Computed values

With SCAN, we obtain for FeCo₃ (space group P4/mmm) a net spin moment of 2.01 Bohr magnetons per atom.